DFT results

tetragonal In5P3As2 (space group I-4m2); PBEsol; C33: 87.69 GPa; C44: 39.26 GPa; Voigt-Reuss-Hill Poisson ratio ν_VRH: 0.293; empirically estimated Vickers hardness: 4.502 GPa; longitudinal acoustic velocity (polycrystalline average): 4.458 km s⁻¹; polycrystalline shear wave velocity: 2.413 km s⁻¹
trigonal Mo3CrN4 (space group P-3m1); PBEsol; C33: 813.2 GPa; C44: 238.1 GPa; Voigt-Reuss-Hill Poisson ratio ν_VRH: 0.244; longitudinal acoustic velocity (polycrystalline average): 8.872 km s⁻¹; polycrystalline shear wave velocity: 5.161 km s⁻¹; Debye temperature from elastic constants: 808.6 K
trigonal TiHfNbC3 (space group P3m1); PBE; C33: 499.9 GPa; C44: 205.2 GPa; Voigt-Reuss-Hill Poisson ratio ν_VRH: 0.200